Computed values

hexagonal Mn3Nb2Si in P6_3/mmc, No. 194 | DFT-r2SCAN | mean formation energy of a set of vacancies 2.67 eV
CoAu2O5 in C2, (201) surface | DFT-r2SCAN | specific surface energy 0.52 J m⁻²
tetragonal Ag6SnO8S in I4_1/amd, No. 141 | DFT-r2SCAN | crystallographic density D_x 6.59 g/cm³ | decomposition energy (negative if stable) 80 meV/atom | cohesive energy (E_coh) 3.65 eV per atom
tetragonal Ni4Ti4Si7 in I4/mmm, No. 139 | DFT-r2SCAN | mean formation energy of a set of vacancies 1.11 eV